First-principles data

ZrTiPb2O6 (space group P4mm, no. 99) was studied in vdW-DF-C09, where its enthalpy of formation equals -2.7 eV/atom.
Within SevenNet-0 (machine-learned potential), HfMo3N4 (space group P2/m) (+2.25% shear strain between [001] and [010]) is found to have an energy difference ΔE with respect to the unstrained lattice of 1.823 meV atom⁻¹ and a τ of 2.489 GPa.
SnK2Te3 (space group Cmce, no. 64) (-2.25% equibiaxial strain in (010), other strain components zero) was studied in DFT-PBE, where its calculated bandgap equals 1.0 eV.
WSiC2 (space group P63mc) was studied in DFT (LDA), where its unit-cell edge length a equals 3.068 Å, its lattice constant c equals 11.12 Å, its D_calc equals 8.650 g cm⁻³ and its avg. NN distance r_NN equals 1.915 Å.
Within PET-MAD-S 1.6 (machine-learned potential), ordered Sn2.5Ge0.5C2 (space group Imm2, no. 44) is found to have a bulk modulus B of 106 GPa.
tetragonal tungsten silicide (-2.25% equibiaxial strain in (100), other strain components zero) was studied in DFT-PBE, where its average DOS within approximately ±0.2 eV of the Fermi level equals 0.087 states/eV per atom, its energy difference ΔE with respect to the unstrained lattice equals 26.36 meV atom⁻¹ and its mean in-plane normal stress in the tension-positive convention equals -14.37 GPa.
Sn2Ge2Se3Te (space group Pm, no. 6) (uniaxial strain ε = +1.6% along [010]) was studied in rev-vdW-DF2, where its harmonic mean of the directional hole effective masses equals 0.237 m_e, its energy difference ΔE with respect to the unstrained lattice equals 0.884 meV atom⁻¹ and its uniaxial stress σ (positive in tension) equals 0.730 GPa.
ordered Mg0.75Cd0.25S (space group P-43m, no. 215) was studied in PBE0@PBE, where its calculated bandgap equals 4.5 eV.
Within DFT-PBEsol, TiZrSiGe (space group Pmmm, no. 47) is found to have an atomic volume of 16 Å3/atom.
Ge3Sn2Te5 (space group C2/m) was studied in HSE06@PBE, where its calculated smallest direct gap equals 0.341 eV.
Nb2O5 (space group Pbam) (-0.5% uniaxial strain along [010]) was studied in WC, where its calculated bandgap equals 2.5 eV. When unstrained Nb2O5 (phase not stated) is measured, the band gap is 3.4 eV (approximate).
Within DFT-PBE, Pd2BaP2 (space group I4/mmm, no. 139) (I4/mmm starting geometry) is found to have an average DOS within approximately ±0.2 eV of the Fermi level of 0.416 states/eV per atom and a ΔE relative to P4/mmm of 63.81 meV atom⁻¹.
Sc2Ti2O7 (space group C2/m) (+0.75% uniaxial strain along [100]) was studied in DFT-r2SCAN, where its calculated bandgap equals 4.2 eV.
ordered Ta0.2Nb0.8N (space group P-6m2, no. 187) was studied in PET-OMat-S (machine-learned potential), where its Hill shear modulus equals 213.4 GPa, its E_Hill equals 524.4 GPa, its C11 equals 589.1 GPa, its C12 equals 184.6 GPa, its C13 equals 151.8 GPa and its C33 equals 755.8 GPa.
FeNbO4 (iron orthoniobate) (space group Cmmm, no. 65) was studied in DFT-PBE (remark: not the ground state; doubtful), where its average DOS within approximately ±0.2 eV of the Fermi level equals 0.161 states/eV per atom and its spin polarisation of the electronic states near the Fermi level equals -32.27 %.
ordered Sc0.5Ga0.5N (space group R-3m, no. 166) was studied in DFT-HSE06, where its calculated smallest direct gap equals 2.434 eV.
Within DFT-PBEsol, ordered Hg0.125Zn0.875Te (space group Pm, no. 6) ((010) in-plane biaxial strain of +1.5%) is found to have an atomic volume of 29 Å3/atom.
RuO2 (ruthenium oxide) (space group P42/mnm, no. 136) (uniaxial strain ε = +0.5% along [001]) was studied in DFT-PBEsol, where its average DOS within approximately ±0.2 eV of the Fermi level equals 0.553 states/eV per atom, its energy difference ΔE with respect to the unstrained lattice equals 0.329 meV atom⁻¹ and its uniaxial stress σ (positive in tension) equals 2.080 GPa.
Within PET-MAD-S 1.6 (machine-learned potential), Sr2Ga3Al5 (space group P2) (-3.6% uniaxial strain along [001]) is found to have an atomic volume of 21 Å3/atom.
Within DFT-PBEsol, AuNi2 (space group I4/mmm) is found to have an average DOS within approximately ±0.2 eV of the Fermi level of 1.289 states/eV per atom, an avg. Fermi velocity v_F of 2.489 10⁵ m/s, a spin polarisation of the electronic states near the Fermi level of -66.94 % and a largest on-site spin moment of 0.481 μB.
Ni3Fe2Mn (space group P4/mmm, no. 123) ((001) in-plane biaxial strain of -1%) was studied in DFT-PBEsol, where its unit-cell edge length a equals 2.428 Å, its lattice constant c equals 10.80 Å, its D_calc equals 8.940 g cm⁻³, its avg. NN distance r_NN equals 2.428 Å, its smallest first-neighbour distance of iron equals 2.428 Å and its d_max from Fe to its first coordination shell equals 2.507 Å.
MoW2O9 (space group Cmmm, no. 65) was studied in DFT (LDA), where its calculated bandgap equals 0.2 eV.
Al3B3N4Sb2 (space group P3m1, no. 156) was studied in optB88-vdW, where its calculated bandgap equals 0.0 eV.
Within PET-MAD-S 1.6 (machine-learned potential), ordered Sn0.5Ge0.25Si0.25 (space group Pmm2, no. 25) ((001) in-plane biaxial strain of +1.5%) is found to have an atomic volume of 28 Å3/atom.